First-principles data

## LiCr2SbO6 (space group R3)
r²SCAN+U results
formation energy: -2.1 eV atom⁻¹

## orthorhombic thallous iodide
r²SCAN+rVV10 results
formation energy: -0.7 eV atom⁻¹
observed: formation enthalpy -123.8 kJ/mol, or -0.6416 eV/atom (298 K)

## ilmenite-type manganese metastannate
r²SCAN+U results
formation energy: -2.0 eV atom⁻¹

## ReNCl4 (rhenium nitride tetrachloride) (space group I4)
r²SCAN+rVV10 results
formation energy: -0.6 eV atom⁻¹

## MgTiN2 (space group R-3m)
r2SCAN results
formation energy: -1.6 eV atom⁻¹

## Na2CdSnO4 (space group P2/m)
r2SCAN results
formation energy: -1.7 eV atom⁻¹

## K2PdH3 (space group Immm)
r2SCAN results
formation energy: -0.3 eV atom⁻¹

## CaIr2In7 (space group I4/mmm)
r2SCAN results
formation energy: -0.4 eV atom⁻¹

## RbSrI3 (space group R-3)
r²SCAN+rVV10 results
formation energy: -1.8 eV atom⁻¹

## CdIn2Se4 (space group P-42m)
r²SCAN+rVV10 results
formation energy: -0.7 eV atom⁻¹

## YPt2B2C (yttrium platinum borocarbide) (space group I4/mmm)
r2SCAN results
formation energy: -0.7 eV atom⁻¹

## Zn3Ga (space group Pm-3m)
PBEsol results
formation energy: 0.0 eV atom⁻¹